HSE06 hybrid DFT run on an O vacancy near the interface of amorphous Y2O3 on amorphous SiO2, 1.7 Å into the amorphous Y2O3 from interface 1, at a site bonded to 4 Y (remark: one site in one model; a metastable level; this method missed its lab check) finished: vertical level above valence band of amorphous Y2O3 (charge +1 to 0) = 4.87 eV, relaxation energy after the vertical transition (charge +1 to 0) = 0.99 eV, vertical level above valence band of amorphous Y2O3 (charge 0 to +1) = 2.90 eV, relaxation energy after the vertical transition (charge 0 to +1) = 0.98 eV, mass-weighted displacement ΔQ between the charge states (+1/0) = 4.4 amu^½ Å